Calculated properties

When HfZrO4 in Pmmn (+2.25% shear strain between [010] and [100]) is calculated with DFT-PBEsol, the strain energy is 3.026 meV atom⁻¹ and the shear stress τ is 3.908 GPa.

We ran SOGGA11 on NbAs in I41md (-2.4% biaxial strain in the (100) plane) and found that its strain energy is 16.54 meV atom⁻¹ and its mean biaxial stress (tension positive) is -5.883 GPa.

When BaCu3O4 in Cmmm (+2% biaxial strain in the (010) plane) is calculated with PET-OMat-S (machine-learned potential), the strain energy is 5.197 meV atom⁻¹ and the mean biaxial stress (tension positive) is 2.654 GPa.

When BeHgZn2S4 in R3m (under uniaxial strain of +0.75% in the [1-100] direction) is calculated with DFT-r2SCAN, the strain energy is 0.269 meV atom⁻¹ and the uniaxial tensile stress (negative in compression) is 0.583 GPa.

When LiCuGa2Se4 in I-4 (+1.5% uniaxial strain along [110], other dimensions held) is calculated with DFT-r2SCAN, the strain energy is 1.420 meV atom⁻¹ and the uniaxial tensile stress (negative in compression) is 1.329 GPa.

When rock-salt aluminum nitride (ε_biax = +1% in the (001) plane) is calculated with WC, the strain energy is 2.208 meV atom⁻¹ and the mean biaxial stress (tension positive) is 4.649 GPa.

We ran rigid-ion Morse (force field) on orthorhombic tridymite (silica) in C222_1 (ε_biax = +2% in the (100) plane, all other strains zero) and found that its strain energy is 3.946 meV atom⁻¹ and its mean biaxial stress (tension positive) is 2.139 GPa.

When Rb4HCl2Br in P2/m (under uniaxial strain of +0.5% in the [100] direction) is calculated with DFT-PBEsol, the strain energy is 0.042 meV atom⁻¹ and the uniaxial tensile stress (negative in compression) is 0.078 GPa.

We ran DFT (LDA) on Na2LiInBr2Cl4 in P1 (under uniaxial strain of +0.8% in the [100] direction) and found that its strain energy is 0.159 meV atom⁻¹ and its uniaxial tensile stress (negative in compression) is 0.259 GPa.

When alpha-lithium oxide (under uniaxial strain of +0.8% in the [110] direction) is calculated with rigid-ion Morse (force field), the strain energy is 0.245 meV atom⁻¹ and the uniaxial tensile stress (negative in compression) is 1.188 GPa.

When stannite-type Cu2HgSnSe4 ([001]–[110] shear strain: +4.5%) is calculated with DFT-PBEsol, the strain energy is 4.541 meV atom⁻¹ and the shear stress τ is 1.331 GPa.

We ran r²SCAN+D3(BJ) on β-tellurium trioxide (+1.6% [0001] uniaxial strain, lateral dimensions fixed) and found that its strain energy is 2.459 meV atom⁻¹ and its uniaxial tensile stress (negative in compression) is 4.878 GPa.

When Ag2CdSiS4 in Pmn2_1 ([010]–[100] shear strain: +3.6%) is calculated with DFT-PBEsol, the strain energy is 1.381 meV atom⁻¹ and the shear stress τ is 0.572 GPa.

When Cs3Au3P2 in R-3m (under uniaxial strain of +2.25% in the [11-20] direction) is calculated with DFT-PBEsol, the strain energy is 0.738 meV atom⁻¹ and the uniaxial tensile stress (negative in compression) is 0.337 GPa.

We ran DFT-PBEsol on Cu2CdSiS4 in Pmn2_1 (under uniaxial strain of -0.75% in the [010] direction) and found that its strain energy is 0.271 meV atom⁻¹ and its uniaxial tensile stress (negative in compression) is -0.620 GPa.

When SnS2 in R-3m (+3% uniaxial strain along [1-100]) is calculated with rVV10, the strain energy is 6.330 meV atom⁻¹ and the uniaxial tensile stress (negative in compression) is 2.820 GPa.

When Ga2Al3P3As2 in R3m (ε_biax = +1% in the (0001) plane, all other strains zero) is calculated with DFT-PBEsol, the strain energy is 2.576 meV atom⁻¹ and the mean biaxial stress (tension positive) is 1.898 GPa.

We ran PET-OMAD-S (machine-learned potential) on Al3P2As in P3m1 (+1.5% uniaxial strain along [1-100]) and found that its strain energy is 1.667 meV atom⁻¹ and its uniaxial tensile stress (negative in compression) is 1.654 GPa.

We ran PET-OMAD-S (machine-learned potential) on rock-salt hafnium nitride ([110]–[001] shear strain: +1.8%) and found that its strain energy is 1.425 meV atom⁻¹ and its shear stress τ is 2.191 GPa.

When HfZrSi2O8 in I-4 (-1.2% biaxial strain in the (001) plane) is calculated with optPBE-vdW, the strain energy is 4.611 meV atom⁻¹ and the mean biaxial stress (tension positive) is -5.937 GPa.

When Cd5SSe3Te in R3m (+2.4% uniaxial strain along [11-20]) is calculated with PET-MAD-S 1.6 (machine-learned potential), the strain energy is 2.182 meV atom⁻¹ and the uniaxial tensile stress (negative in compression) is 0.991 GPa.

We ran rSCAN on MgBeGe2P4 in I-4 (-3.6% biaxial strain in the (001) plane, other dimensions held) and found that its strain energy is 31.49 meV atom⁻¹ and its mean biaxial stress (tension positive) is -7.578 GPa.

When gallium antimonide (GaSb) (ε_biax = -1.2% in the (111) plane) is calculated with PET-MAD-S 1.6+D3(BJ) (machine-learned potential), the strain energy is 2.969 meV atom⁻¹ and the mean biaxial stress (tension positive) is -1.438 GPa.

We ran SevenNet-0 (machine-learned potential) on Cu2HgSnSe2Te2 in Fmm2 (under uniaxial strain of +0.5% in the [010] direction) and found that its strain energy is 0.062 meV atom⁻¹ and its uniaxial tensile stress (negative in compression) is 0.134 GPa.

When aluminum arsenide (AlAs) ([001]–[110] shear strain: +3.6%) is calculated with DFT-r2SCAN, the strain energy is 5.418 meV atom⁻¹ and the shear stress τ is 2.110 GPa.

We ran rigid-ion Morse (force field) on rutile GeO2 in P42/mnm (+2% uniaxial strain along [110], other dimensions held) and found that its strain energy is 5.503 meV atom⁻¹ and its uniaxial tensile stress (negative in compression) is 9.050 GPa.

When LiSeSbS in Pm ([001]–[010] shear strain: +4.5%) is calculated with PET-OMat-S (machine-learned potential), the strain energy is 3.191 meV atom⁻¹ and the shear stress τ is 0.208 GPa.

When LaPdZnGe2 in I-4m2 (ε_biax = +1% in the (110) plane) is calculated with PET-MAD-S 1.6 (machine-learned potential), the strain energy is 1.534 meV atom⁻¹ and the mean biaxial stress (tension positive) is 1.297 GPa.

When Mg2Cd5STe6 in R3m (ε_biax = +2.4% in the (0001) plane, all other strains zero) is calculated with PET-MAD-S 1.6 (machine-learned potential), the strain energy is 10.18 meV atom⁻¹ and the mean biaxial stress (tension positive) is 1.927 GPa.

We ran DFT-PBEsol on In2BP3 in I-4m2 (ε_biax = -1.5% in the (001) plane) and found that its strain energy is 3.859 meV atom⁻¹ and its mean biaxial stress (tension positive) is -2.013 GPa.

We ran PET-OMat-S (machine-learned potential) on low-pressure magnesium boron nitride (ε_biax = +0.8% in the (10-10) plane) and found that its strain energy is 0.912 meV atom⁻¹ and its mean biaxial stress (tension positive) is 1.401 GPa.

When Y2ScInN4 in P4mm (ε_biax = +2% in the (001) plane) is calculated with DFT-r2SCAN, the strain energy is 9.945 meV atom⁻¹ and the mean biaxial stress (tension positive) is 5.887 GPa.